{"compound": "tetragonal OSb3Y4", "space_group": "P4/nmm, tetragonal", "method": "DFT (PBEsol)", "atomic volume [A^3/atom]": 25.0}
{"compound": "double perovskite Ba2O6UZn", "method": "HSE06 hybrid DFT", "enthalpy of formation [eV/atom]": -2.89}
{"compound": "tetragonal lanthanum copper oxyselenide (LaCuOSe)", "space_group": "P4/nmm, tetragonal", "method": "r2SCAN meta-GGA", "incompressibility [GPa]": 83}
{"compound": "monoclinic BrMnSe15W7", "space_group": "Cm, monoclinic", "method": "HSE06 hybrid DFT", "computed electronic band gap [eV]": 0.27}
{"compound": "RhO2", "space_group": "Pnma", "system": "(101) surface", "method": "r2SCAN+rVV10", "surface formation energy [J m-2]": 1.12}
{"compound": "monoclinic Ca3PbSe4", "space_group": "P2/c, monoclinic", "system": "As atom occupying a Se lattice site (AsSe)", "method": "the study of a defect (r2SCAN, against HSE06's band edges, with one trapped carrier's self-interaction removed)", "E_f(defect) at E_F = (E_V + E_C)/2 for the most favorable chemical potentials [eV]": 0.63}
{"compound": "Ga2Ge2O7", "space_group": "P21/c", "method": "DD-r2SCANH with spin-orbit coupling", "computed electronic band gap [eV]": 6.19}
{"compound": "Ti4WGe3", "space_group": "I4/mcm", "system": "(001) surface", "method": "r2SCAN meta-GGA", "WF [eV]": 3.90}
{"compound": "triclinic AsBi3Ge5O18Pb", "space_group": "P1, triclinic", "method": "r2SCANh", "enthalpy of formation [eV/atom]": -1.59}
{"compound": "tetragonal Hf3Hg2Mn", "space_group": "P4/nmm, tetragonal", "method": "r2SCAN meta-GGA", "ρ [g/cm^3]": 13.62, "E_hull (compound itself excluded from the hull) [meV atom⁻¹]": 47, "E_coh per atom [eV/atom]": 3.98, "density of states at the Fermi energy [per eV per atom]": 0.64}
{"compound": "MgSn(BO3)2", "space_group": "R-3", "method": "HSE06 hybrid DFT", "computed electronic band gap [eV]": 5.91}
{"compound": "In3BO6", "space_group": "Pnma", "method": "r2SCAN meta-GGA", "ρ [g/cm^3]": 6.44, "E_hull (compound itself excluded from the hull) [meV atom⁻¹]": 75, "E_coh per atom [eV/atom]": 5.04}
{"compound": "rhombohedral PbS2Sr", "space_group": "R-3m, rhombohedral", "method": "r2SCAN+rVV10", "enthalpy of formation [eV/atom]": -1.57}
{"compound": "NiZnAs", "space_group": "P-43m", "method": "r2SCAN meta-GGA", "ρ [g/cm^3]": 7.66, "E_hull (compound itself excluded from the hull) [meV atom⁻¹]": 16, "E_coh per atom [eV/atom]": 3.25, "density of states at the Fermi energy [per eV per atom]": 0.40}
{"compound": "monoclinic Ag2GeHgS3Se", "space_group": "Cm, monoclinic", "system": "(001) surface", "method": "r2SCAN meta-GGA", "remark": "may be polar", "surface formation energy [J m-2]": 0.87}
{"compound": "tetragonal tantalum carbide (TaC)", "space_group": "I4/mmm, tetragonal", "system": "(114) surface", "method": "r2SCAN meta-GGA", "remark": "perhaps lowered by a distortion", "surface formation energy [J m-2]": 1.14, "measured": "TaC (phase not stated): mean surface energy = 1.29 J/m² (1373 K)"}
{"compound": "monoclinic Fe9O14", "space_group": "P2_1/c, monoclinic", "method": "r2SCAN+U", "ρ [g/cm^3]": 5.18, "E_hull (compound itself excluded from the hull) [meV atom⁻¹]": 41}
{"compound": "orthorhombic GeNa2P2Sn", "space_group": "Pmn2_1, orthorhombic", "system": "(010) surface", "method": "r2SCAN+rVV10", "remark": "may be polar", "surface formation energy [J m-2]": 0.77}
{"compound": "ilmenite-type magnesium metagermanate", "space_group": "R-3, rhombohedral", "system": "(0001) surface", "method": "r2SCAN meta-GGA", "ionization energy [eV]": 5.84}
{"compound": "orthorhombic IrOY3", "space_group": "Cmcm, orthorhombic", "system": "(010) surface", "method": "r2SCAN meta-GGA", "remark": "on (010), next to Ir and Y", "dissociative chemisorption energy of H2 with fragments on neighbouring sites at the r²SCAN level [eV]": -1.23}
{"compound": "SiAsS", "space_group": "P-1", "method": "rev-vdW-DF2", "magnetic moment [μB per atom]": 0.00}
{"compound": "cubic Mg27S4Se7Te16", "space_group": "F-43m, cubic", "method": "r2SCAN+rVV10", "incompressibility [GPa]": 43}
{"compound": "cubic GaNbRh2", "space_group": "Fm-3m, cubic", "method": "r2SCAN meta-GGA", "enthalpy of formation [eV/atom]": -0.56}
{"compound": "orthorhombic RhSr6", "space_group": "Pnma, orthorhombic", "system": "(010) surface", "method": "RPBE", "remark": "on (010), next to Sr", "RPBE energy barrier for N2 dissociation from the molecularly adsorbed state [eV]": 1.35, "RPBE energy barrier for dissociative chemisorption of N2(g) [eV]": 0.60, "E_ads(dissociated N2, adjacent fragments, RPBE) [eV]": -0.27, "RPBE energy of the N2 dissociation transition state relative to the gas-phase molecule and clean surface [eV]": 0.60}
{"compound": "monoclinic S24Sc4Zr9", "space_group": "C2/m, monoclinic", "method": "r2SCAN+rVV10", "ρ [g/cm^3]": 3.49, "E_hull (compound itself excluded from the hull) [meV atom⁻¹]": 14, "E_coh per atom [eV/atom]": 5.80}
{"compound": "triclinic BBi3Ge5O18Te", "space_group": "P1, triclinic", "method": "r2SCANh", "magnetic moment [μB per atom]": 0.00}
{"compound": "orthorhombic B4BeW4", "space_group": "Amm2, orthorhombic", "system": "(113) surface", "method": "r2SCAN meta-GGA", "surface formation energy [J m-2]": 2.77}
{"compound": "tetragonal GeLi2SrTe4", "space_group": "I-42m, tetragonal", "method": "r2SCAN+rVV10", "incompressibility [GPa]": 30}
{"compound": "tetragonal BaGa6Pd", "space_group": "P4/mmm, tetragonal", "method": "r2SCAN+rVV10", "atomic volume [A^3/atom]": 19.9}
{"compound": "SnSi7", "space_group": "I-42m", "method": "r2SCAN+rVV10", "incompressibility [GPa]": 89}
{"compound": "tetragonal CoTi2", "space_group": "I4/mmm, tetragonal", "method": "r2SCAN meta-GGA", "ρ [g/cm^3]": 5.93, "E_hull (compound itself excluded from the hull) [meV atom⁻¹]": 14, "E_coh per atom [eV/atom]": 4.96, "density of states at the Fermi energy [per eV per atom]": 0.77}
{"compound": "NiPt2", "space_group": "P-3m1", "method": "r2SCAN+rVV10", "ρ [g/cm^3]": 17.80, "E_hull (compound itself excluded from the hull) [meV atom⁻¹]": -16, "E_coh per atom [eV/atom]": 5.85, "density of states at the Fermi energy [per eV per atom]": 0.48}